{"formula": "Sc₆In₂O", "sg": "Fm3̄m, No. 225", "case": "point defect V_Sc[0], 36-atom supercell, referenced to the pure elements", "xc": "HSE06", "remark": "doubtful: it includes the strain energy of another functional's geometry", "ΔE_f [eV]": 0.87}
{"formula": "Sn4PtSe10", "sg": "P-3m1", "case": "neutral Se vacancy (site 4 of 5), 45-atom cell", "xc": "r2SCAN+rVV10", "theoretical ε(lowest unoccupied) − ε(highest occupied) [eV]": 0.000}
{"formula": "YLuO₃(0001) surface", "sg": "R3̄, No. 148", "case": "9.9 Å thick film", "xc": "GAM", "remark": "doubtful: it includes the strain energy of another functional's geometry", "specific surface energy [J m⁻²]": 1.34}
{"formula": "Hf₄TiV₂N₇", "sg": "R3m, No. 160", "xc": "PET-OMat-S (machine-learned potential)", "remark": "not the ground state", "ΔH_f [eV/atom]": -1.56}
{"formula": "Ru2Si", "sg": "C2/m", "case": "(100) surface, 19.4 Å film", "xc": "r²SCAN", "specific surface energy [J m⁻²]": 2.83}
{"formula": "Mo₂AlC(112̄0) surface", "sg": "R3m, No. 160", "case": "9.0 Å thick film", "xc": "LDA", "work function φ [eV]": 4.39}
{"formula": "Sc2InN", "sg": "P63/mmc", "case": "(10-10) surface, 14.0 Å film", "xc": "r2SCAN+SOC", "theoretical energy band gap [eV]": 0.00}
{"formula": "InGa₃Se₃S", "case": "atomically thin sheet", "xc": "r²SCAN", "electron affinity (EA) [eV]": 3.95}